[LAK on r2SCAN geometries] amorphous indium-gallium oxide (3:1 In:Ga), In atom (bonded to 6 O at 2.11 to 2.43 Å), defect-free, quenched sample 1 (remark: such values missed their lab check, which had only other elements; a learned potential made the glass; the sign means little, as η is near 1): quadrupole coupling constant C_Q of ¹¹⁵In = -185 MHz